HSE06-D3(BJ)//r2SCAN+rVV10 run on Ge(111), with one H on each top Ge atom, etch step (*Ge)SiHCl2 → *GeH + SiCl2(g) (SiCl2 leaving), 1.25 nm² cell (remark: its k-points omit Γ, so the gap may be too wide) finished: calculated Eg of the thin slab before reaction, surface states included = 1.82 eV, highest occupied orbital energy of the initial slab on the absolute vacuum scale = -5.11 eV, vacuum-aligned LUMO level of the starting slab = -3.29 eV, calculated electronic band gap of the thin slab in the transition structure, with surface states included = 1.69 eV, calculated electronic band gap of the thin slab model at the end of the step, including surface states, with any evolved gas removed = 1.82 eV, highest occupied energy level of the slab relative to vacuum after the reaction step and removal of any gaseous product = -4.87 eV
HSE06-D3(BJ)//r2SCAN+rVV10 run on α-cristobalite SiO2(101) with a single-silanol density of 4.9 nm⁻², reaction Y-O-H* + Sn(NMe2)4 → Y-O-Sn(NMe2)3* + HNMe2 (next cycle's ligand exchange; following O-H* + YCp3 → O-Y(C5H5)2* + CpH and then O-Y(C5H5)2* + H2O → O-Y(C5H5)(OH)* + CpH and then O-Y(C5H5)(OH)* + H2O → O-Y(OH)2* + CpH; the grafted Y is bonded to three O and one OH of the surface), simulation cell of area 1.63 nm² (remark: a surface group had already gained or lost an atom, unlike in the equation; the starting fragment isn't quite the equation's) finished: calculated thin-slab Eg including surface states prior to reaction = 6.60 eV, top of the slab's occupied states referenced to vacuum before the step = -7.75 eV, E_LUMO − E_vac of the slab before reaction = -1.15 eV, calculated thin-slab band gap with surface states for the activated complex = 4.38 eV, calculated thin-slab band gap with surface states for the product surface after any gaseous product has desorbed = 4.85 eV, highest occupied level of the slab relative to the vacuum level after the reaction and removal of any gaseous product = -5.95 eV
HSE06-D3(BJ)//r2SCAN+rVV10 run on a-Si2N2O (1.7 NH2 nm⁻², 3.4 OH nm⁻², 3.4 NH nm⁻²), etch step (*NH)2(*O)SiF + HF(g) + NH3(g) → (*NH)2SiF2 + *OH + NH3(g) (HF breaking the Si-O back bond, with NH3 as the proton's relay), site: Si, initial bonds (Å): F 1.59, O 1.64, N 1.69, N 1.71, bond broken: 1.64 Å, cell area: 1.18 nm² (remark: its edge-sharing tetrahedra may be unusually reactive; one patch of a glass that a learned potential made; one site of one small amorphous model; the surface is metastable, as it has a lower form) finished: calculated electronic band gap of the thin slab model at the end of the step, including surface states, with any evolved gas removed = 5.21 eV, highest occupied energy level of the slab relative to vacuum after the reaction step and removal of any gaseous product = -6.50 eV, position of the slab's lowest empty electronic level after the step and loss of any gaseous product (vacuum level set to zero) = -1.29 eV
r2SCAN+rVV10 run on amorphous Si3N4 surface terminated with 4.3 NH2 and 4.3 NH per nm², etch step (*N)SiF3 + H2O(g) → *NH + SiF3(OH)(g) (H2O breaking the last Si-N back bond; once the site has reacted with 2 HF), initial coordination shell of the reacting Si: 3 F at 1.58, 1.58 and 1.58 Å plus 1 N at 1.67 Å, scissile bond 1.67 Å, supercell area 1.16 nm² (remark: its edge-sharing tetrahedra may be unusually reactive; one patch of a glass that a learned potential made; one site of one small amorphous model; the surface is metastable, as it has a lower form) finished: calculated electronic band gap of the thin slab model at the end of the step, including surface states, with any evolved gas removed = 3.69 eV
r2SCAN+rVV10 run on H-covered AlN(000-1), neutral As atom on N's site, H atop 3 of 4 outermost atoms, 1.00 nm² lateral cell (remark: includes a rearrangement of the surface; its k-points omit Γ, so the gap may be too wide) finished: calculated gap of the thin slab with its surface states (with As in the third atomic layer) = 3.02 eV, calculated gap of the thin slab with its surface states (with As in the fifth atomic layer) = 2.66 eV
HSE06-D3(BJ)//r2SCAN+rVV10 run on amorphous InGaZnO4 with a surface OH density of 6.9 nm⁻², reaction O-H* + Sn(iPr)(NMe2)3 → O-Sn(iPr)(NMe2)2* + HNMe2 (first ligand exchange), simulation cell of area 1.16 nm² (remark: one patch of a glass that a learned potential made) finished: calculated thin-slab Eg including surface states prior to reaction = 3.00 eV, top of the slab's occupied states referenced to vacuum before the step = -6.69 eV, E_LUMO − E_vac of the slab before reaction = -3.68 eV, calculated thin-slab band gap with surface states for the activated complex = 2.34 eV, calculated thin-slab band gap with surface states for the product surface after any gaseous product has desorbed = 2.96 eV, highest occupied level of the slab relative to the vacuum level after the reaction and removal of any gaseous product = -5.77 eV
HSE06-D3(BJ)//r2SCAN+rVV10 run on Si0.5Ge0.5(100) fully covered by OH–Si–Ge–H dimers, with the adsorbates on alternating sides of the row, etch step (*Ge)2(*GeH)Si(OH) + H2O(g) + H2O(g) → (*Ge)2Si(OH)2 + *GeH2 + H2O(g) (H2O breaking the Si-Ge dimer bond, with a second H2O as the proton's relay), Si center, neighbors before reaction O (1.66 Å), Ge (2.39 Å), Ge (2.39 Å) and Ge (2.46 Å), scission of the 2.46 Å bond, 1.22 nm² cell (remark: its k-points omit Γ, so the gap may be too wide; one random arrangement of the alloy) finished: calculated Eg of the thin slab before reaction, surface states included = 1.89 eV, highest occupied orbital energy of the initial slab on the absolute vacuum scale = -4.98 eV, vacuum-aligned LUMO level of the starting slab = -3.10 eV, calculated electronic band gap of the thin slab in the transition structure, with surface states included = 1.88 eV, calculated electronic band gap of the thin slab model at the end of the step, including surface states, with any evolved gas removed = 1.90 eV, highest occupied energy level of the slab relative to vacuum after the reaction step and removal of any gaseous product = -5.18 eV
r2SCAN+rVV10 run on fully OH-capped Si(111) (1:1 ratio of OH to top-layer Si), etch step (*Si)3Si(OH) + H2O(g) → (*Si)2Si(OH)2 + *SiH (H2O breaking the Si-Si back bond), in-plane cell area of 1.15 nm² (remark: its k-points omit Γ, so the gap may be too wide) finished: calculated Eg of the thin slab before reaction, surface states included = 1.30 eV, calculated electronic band gap of the thin slab in the transition structure, with surface states included = 1.20 eV, calculated E_gap (thin slab, incl. surface states, products adsorbed) = 1.30 eV
r2SCAN+rVV10 run on bare wurtzite ZnO(10-10), reaction H2O → OH* + H* (dissociative adsorption), simulation cell of area 1.34 nm² finished: calculated thin-slab Eg including surface states prior to reaction = 1.23 eV, calculated thin-slab band gap with surface states for the activated complex = 1.25 eV, calculated energy gap of the thin slab including surface states with the products bound to the surface = 1.24 eV
r2SCAN+rVV10 run on otherwise bare AlN(10-10) surface, reaction GaCl2* → GaCl* + Cl* (decomposition of an adsorbed fragment; the group's Cl moves to a surface Al atom that is three or more bonds from its site, and its Ga atom bonds to a surface N atom that is two bonds from its site) at two bonded surface atoms (Al-H and N-GaCl2), simulation cell of area 1.23 nm² (remark: its k-points omit Γ, so the gap may be too wide; the surface rearranged as it relaxed) finished: calculated thin-slab band gap with surface states for the activated complex = 2.66 eV, calculated energy gap of the thin slab including surface states with the products bound to the surface = 2.68 eV
HSE06-D3(BJ)//r2SCAN+rVV10 run on otherwise H-covered diamond(110), reaction PH2* → PH* + H* (decomposition of an adsorbed fragment; the group's H moves to a surface C atom that is bonded to its site) at two bonded surface atoms (C-PH2 and bare C), 1.07 nm² cell (remark: its k-points omit Γ, so the gap may be too wide) finished: calculated thin-slab Eg including surface states prior to reaction = 2.99 eV, top of the slab's occupied states referenced to vacuum before the step = -4.33 eV, E_LUMO − E_vac of the slab before reaction = -1.34 eV, calculated thin-slab band gap with surface states for the activated complex = 2.16 eV, calculated energy gap of the thin slab including surface states with the products bound to the surface = 2.24 eV
HSE06-D3(BJ)//r2SCAN+rVV10 run on pristine GaN(10-10), etch step SF6(g) → F (on 1 Ga) + SF5 (on 1 N) (SF6 breaking its S-F bond), in-plane cell area of 0.99 nm² finished: calculated Eg of the thin slab before reaction, surface states included = 2.82 eV, highest occupied orbital energy of the initial slab on the absolute vacuum scale = -6.30 eV, vacuum-aligned LUMO level of the starting slab = -3.49 eV
HSE06-D3(BJ)//r2SCAN+rVV10 run on otherwise clean AlAs(110), reaction Cl* + H* → HCl(g) (recombinative desorption) at two bonded surface atoms (Al-Cl and As-H), 1.36 nm² cell (remark: its k-points omit Γ, so the gap may be too wide) finished: calculated thin-slab Eg including surface states prior to reaction = 2.27 eV, top of the slab's occupied states referenced to vacuum before the step = -6.17 eV, E_LUMO − E_vac of the slab before reaction = -3.89 eV, calculated thin-slab band gap with surface states for the activated complex = 2.26 eV, calculated thin-slab band gap with surface states for the product surface after any gaseous product has desorbed = 2.20 eV, highest occupied level of the slab relative to the vacuum level after the reaction and removal of any gaseous product = -6.00 eV
HSE06-D3(BJ)//r2SCAN+rVV10 run on SiC (4H polytype, (11-20) face, H-covered), neutral P atom on C's site, simulation cell of area 1.07 nm² (remark: its k-points omit Γ, so the gap may be too wide) finished: calculated Eg of the slab with P in the top atomic layer = 1.55 eV, energy of the highest occupied slab level, P in the top atomic layer, vacuum-referenced = -4.01 eV, LUMO of the slab with P in the top atomic layer vs. vacuum = -2.47 eV, calculated HOMO–LUMO gap of the slab, surface states included, P in the second layer = 1.47 eV, vacuum-aligned HOMO energy of the slab with P in the second atomic layer = -3.70 eV, lowest unoccupied level of the slab with P in the second atomic layer, relative to vacuum = -2.23 eV
HSE06-D3(BJ)//r2SCAN+rVV10 run on pristine In0.5Ga0.5As(110), etch step *Ga + *AsH2 + HF(g) → *Ga-F + AsH3(g) (HF turning AsH2 into AsH3, with its F going to Ga; once the site has reacted with 2 HF), in-plane cell area of 1.46 nm² (remark: its k-points omit Γ, so the gap may be too wide; the alloy is an ordered stand-in; the saddle covers only a later part of the step) finished: calculated electronic band gap of the thin slab in the transition structure, with surface states included = 2.05 eV
HSE06-D3(BJ)//r2SCAN+rVV10 run on adsorbate-free β-Ga2O3(010), etch step (*F)(*O)2(*OH)GaF2 → the surface without it + GaF3(g) (GaF3 leaving; once the site has reacted with 3 HF), in-plane cell area of 1.37 nm² (remark: other bonds change too; the surface is metastable, as it has a lower form) finished: calculated electronic band gap of the thin slab model at the end of the step, including surface states, with any evolved gas removed = 3.03 eV, highest occupied energy level of the slab relative to vacuum after the reaction step and removal of any gaseous product = -7.04 eV, position of the slab's lowest empty electronic level after the step and loss of any gaseous product (vacuum level set to zero) = -4.01 eV
HSE06-D3(BJ)//r2SCAN+rVV10 run on hydroxylated α-Al2O3(0001), with 15.3 bridging OH per nm², reaction O-H* + (O)2SiCl2* → (O)3SiCl* + HCl (later ligand exchange; following O-H* + SiCl4 → O-SiCl3* + HCl and then O-H* + O-SiCl3* → (O)2SiCl2* + HCl; the grafted Si is bonded to two O of the surface), 1.37 nm² cell finished: calculated thin-slab Eg including surface states prior to reaction = 6.18 eV, top of the slab's occupied states referenced to vacuum before the step = -7.33 eV, E_LUMO − E_vac of the slab before reaction = -1.15 eV, calculated thin-slab band gap with surface states for the product surface after any gaseous product has desorbed = 6.12 eV, highest occupied level of the slab relative to the vacuum level after the reaction and removal of any gaseous product = -7.00 eV, position of the reacted slab's lowest empty electronic state relative to E_vac after release of any product gas = -0.88 eV
r2SCAN+rVV10 run on pristine MgO(100), etch step COF2(g) → COF (on 1 Mg and 1 O) + F (on 2 Mg), with the surface's Mg-O parted (COF2 breaking its C-F bond), in-plane cell area of 1.41 nm² (remark: the product is barely a minimum) finished: calculated E_gap (thin slab, incl. surface states, products adsorbed) = 3.85 eV
HSE06-D3(BJ)//r2SCAN+rVV10 run on clean (-111) face of m-HfO2, reaction Si2Cl6 → SiCl3* + SiCl3* (dissociative adsorption; SiCl3 = trichlorosilyl), simulation cell of area 1.31 nm² finished: calculated thin-slab Eg including surface states prior to reaction = 5.62 eV, top of the slab's occupied states referenced to vacuum before the step = -7.55 eV, E_LUMO − E_vac of the slab before reaction = -1.94 eV, calculated thin-slab band gap with surface states for the product surface after any gaseous product has desorbed = 1.15 eV, highest occupied level of the slab relative to the vacuum level after the reaction and removal of any gaseous product = -3.19 eV, position of the reacted slab's lowest empty electronic state relative to E_vac after release of any product gas = -2.04 eV
HSE06-D3(BJ)//r2SCAN+rVV10 run on rutile-type GeO2(110) bearing 5.6 terminal F/nm² and 5.6 bridging F/nm² after fluorination, etch step *GeF + *O + HF(g) + HF(g) → *GeF-F + *O-H + HF(g) (HF splitting its H-F bond over GeF and O, with a second HF as the proton's relay), in-plane cell area of 1.07 nm² (remark: other bonds change too; sensitive to the slab's thickness) finished: calculated electronic band gap of the thin slab in the transition structure, with surface states included = 3.90 eV
HSE06-D3(BJ)//r2SCAN+rVV10 run on bixbyite-phase In2O3(111) after hydroxylation, with 3.4 μ-OH per nm², etch step *In + *OH + HF(g) → *In-F + H2O(g) (HF turning OH into H2O), in-plane cell area of 1.78 nm² finished: calculated Eg of the thin slab before reaction, surface states included = 2.70 eV, highest occupied orbital energy of the initial slab on the absolute vacuum scale = -6.47 eV, vacuum-aligned LUMO level of the starting slab = -3.77 eV, calculated electronic band gap of the thin slab model at the end of the step, including surface states, with any evolved gas removed = 2.70 eV, highest occupied energy level of the slab relative to vacuum after the reaction step and removal of any gaseous product = -6.70 eV, position of the slab's lowest empty electronic level after the step and loss of any gaseous product (vacuum level set to zero) = -4.00 eV